Simulation summary

At the HISS level, Pt on the Ni site (Pt(Ni)) in Ru₃NiAl₄ (I4/mmm) (on 1 of 4 sublattice sites) shows a DOS within ~0.4 eV of EF of 0.256 states/eV per atom.

At the r²SCAN level, Pt₃S₄ (Pm3̄n) shows a DOS within ~0.4 eV of EF of 1.083 states/eV per atom.

According to PBEsol, Rb substituting for Ba in KBaSb (P63/mmc) (1 in 12) (remark: doubtful) has a substitution energy of 1.52 eV.

According to vdW-DF-C09, neutral Au on the Zr site (Au(Zr)) in Zr₄AuGa (P4/mcc) (24-atom simulation cell, with respect to the elemental phases) (remark: doubtful: it includes the strain energy of another functional's geometry) has a formation energy of 0.18 eV.

According to r²SCAN, a neutral missing Zn atom (v(Zn)) in RhPt₂Zn (Cmmm) (32-atom simulation cell, with respect to the elemental phases) has a formation energy of 1.76 eV.

According to r2SCAN+D3(BJ), Cl on the Se site (Cl(Se)) in GaPSe₄ (P4̄2c) (on 1 of 32 sublattice sites) has a cell spin magnetic moment of 1 μB and a largest on-site spin moment of 0.224 μB.

At the r2SCAN+SOC level, a neutral H interstitial in GaAlBi2 (R3m) (28-atom cell, from the pure elements) (remark: doubtful: it includes the strain energy of another functional's geometry) shows a formation energy of 1.30 eV.

At the HSE06 level, Hf₃Si (I4̄) shows a calculated bandgap of 0.00 eV.

According to HSE06, InGa₃Al₂As₆ (P1) has a calculated widest gap in the density of states around EF of 1.633 eV and a calculated HOMO-LUMO energy gap ΔEHL of 1.633 eV.

According to M06-SX, Ta on the Mo site (Ta(Mo)) (site 2 of 3) in WMo₃S₂Se₆ (Pm) (on 1 of 6 sublattice sites) has a calculated HOMO-LUMO energy gap ΔEHL of 0.000 eV.

According to LDA, a (001)-oriented film of Y₂Sb (about 8 Å thick, with scandium in place of the outermost yttrium) has a calculated bandgap of 0.00 eV.

According to HSE06, the (001) facet of Ti₃Zn₂O (P4₁32) (6.7 Å thick) has a DOS within ~0.2 eV of EF of 0.444 states/eV per atom.

According to r²SCAN, a neutral V-on-Si antisite (site 6 of 6) in V2Co3NiSi6 (R3m) (36-atom cell, from the pure elements) has a formation energy of 1.98 eV.

According to r²SCAN, the (110) facet of CoCu₂Al₂ (I4mm) (8.4 Å thick) has a mean nearest-neighbour (NN) spacing of 2.478 angstrom, a film thickness (nucleus to nucleus) of 6.447 angstrom and a shortest interatomic contact of 2.448 angstrom.

According to HSE06, the (110) facet of Y₂PtAl (P4/mmm) (12.5 Å thick) (remark: doubtful: it includes the strain energy of another functional's geometry) has an E_surf of 1.21 J m-2.

At the HSEsol level, TaOsSb (F4̄3m) shows a calculated bandgap of 1.20 eV.

According to optB88-vdW, RuAg₆Ir₂ (Immm) (remark: doubtful: it includes the strain energy of another functional's geometry) has a formation enthalpy of 0.50 eV atom⁻¹.

According to HSE12s, the (100) facet of Ba₂In₃Bi₂ (C2/m) (11.5 Å thick) has a calculated bandgap of 0.00 eV.

According to PBEsol, a neutral O interstitial in RuRh7 (Fm-3m) (32-atom cell, Rh-rich) has a formation energy of 1.13 eV.

According to HISS, the (110) facet of IrNi₃B₂ (C2/m) (10.1 Å thick) has a calculated bandgap of 0.00 eV.

According to LDA, NaHg₁₁S₁₂ (C2) has a calculated widest gap in the density of states around EF of 1.077 eV and a calculated HOMO-LUMO energy gap ΔEHL of 0.000 eV.

According to r²SCAN, Ga on the Au site (Ga(Au)) (4-fold site) in La₂IrAu₃Al₄ (C222) (on 1 of 9 sublattice sites) has an a of 6.203 angstrom, a lattice parameter b of 6.229 angstrom, a c-axis lattice parameter of 10.44 angstrom, a mean dopant-site bond length (CN = 4) of 2.533 angstrom and an atomic volume change ΔΩ/Ω0 of -0.198 %.

At the TASK level, TiTa₂V₃C₃ (P3m1) shows a DOS within ~0.4 eV of EF of 0.485 states/eV per atom.

At the LDA level, a two-dimensional structure of ordered NiTe₀.₅Se₁.₅ (R3̄m) (1 layer thick) (remark: doubtful) shows a DOS within ~0.2 eV of EF of 0.526 states/eV per atom.